Computed values

r2SCAN run on W2Se3S (space group R3m, #160) finished: theoretical energy gap = 1.12 eV